Calculated properties

According to r2SCAN+rVV10, wurtzite-structure AlN containing 4.17 at.% zinc and 4.17 at.% tin relative to total cations (zero external stress, random alloy modelled by one Al44Zn2Sn2N48 SQS, no domain walls) (remark: this method missed its lab check) has a piezoelectric charge constant d33 of 5.2 pm/V, a piezoelectric charge constant d31 of -2.2 pm/V, a piezoelectric charge constant d15 of -3.0 pm/V and a d33,f piezo coefficient of a clamped thin film (c-axis direction) of 3.98 pm/V.
At the RPA@PBEsol//r2SCAN+rVV10 level, H2S adsorbed on the fluorinated m-ZrO2(-111) surface with a surface F density of 18.0 nm⁻² (adsorbed without dissociation, 0.75/nm²) (remark: not checked against measurements; the surface is metastable, as it has a lower form; a bond of the surface opens) shows a ΔE_ads (negative means binding) of -0.57 eV.